Mg$_{2}$Hg$_{2}$S$_{3}$Se in R3m, rhombohedral by PET-OMat-S (machine-learned potential) => atomic volume 25.8 Å3/atom